Calculated properties

[PBEsol] Zr4SnB2N2 [P-6m2]: volume = 13.4 A^3/atom
[r²SCAN] MgSc6C2O6 [Fm-3m, cubic]: volume = 11.7 A^3/atom
[PBEsol] InNbO3 [P2/c, monoclinic]: volume = 16.4 A^3/atom
[r²SCAN+rVV10] Na8(O2)(OH)6 [P-1, triclinic]: volume = 10.5 A^3/atom
[r²SCAN+rVV10] Cs2RbBi2Ta3O12 [P21/m]: volume = 19.3 A^3/atom
[r²SCAN] Rh2TiIn [C2/m, monoclinic]: volume = 15.6 A^3/atom
[r²SCAN] Fe3NiAl4 [P4/mmm]: volume = 12.6 A^3/atom
[r²SCAN+rVV10] Pd3Tl3Bi4 [I-43d, cubic]: volume = 25.0 A^3/atom
[r²SCAN] Mg12Cu2Zn7 [P-3]: volume = 17.7 A^3/atom
[r²SCAN] YHfIr2 [Fm-3m]: volume = 18.6 A^3/atom
[r²SCAN] Be6BN4 [P-3m1, trigonal]: volume = 6.8 A^3/atom
[r²SCAN] Zr2Ta4InC4Sb [P3m1, trigonal]: volume = 15.1 A^3/atom
[r²SCAN] ZrSi2N4 [P-3m1, trigonal]: volume = 11.3 A^3/atom
[r²SCAN+U+rVV10] CsMoReO7 [Cc, monoclinic]: volume = 15.6 A^3/atom
[r²SCAN] YPaO4 [Fd-3m, cubic]: volume = 13.0 A^3/atom
[r²SCAN] Ta9Si2B9 [Cmmm, orthorhombic]: volume = 11.6 A^3/atom